Computed values

At the DFT-PBEsol level, Pca2₁ ZrO$_{2}$ with 6.25% Ba on cation sites, compensated by vacancies on 3.12% of O sites ((111) growth plane, -2% biaxial strain, disorder represented by a single quasi-random Zr$_{30}$Ba$_{2}$O$_{62}$ supercell) (remark: not checked against measurements) shows an average low-frequency dielectric constant at constant strain of 28.3, a κ along the surface normal of the film (static, fixed strain) of 32.1, a mean optical dielectric constant of 5.43, a long-axis (a) static dielectric constant, strain-clamped of 23.0, a constant-strain static dielectric constant, b-axis component of 26.1 and a static relative permittivity ε$_{r}$ along the polar c-axis at constant strain of 35.9.